Simulation summary

* orthorhombic bismuth antimonate (BiSbO4) (Cmmm), (010) surface, film thickness 7.4 Å: PBE+D4 (remark: doubtful: it includes the strain energy of another functional's geometry) surface energy per unit area 0.48 J/m^2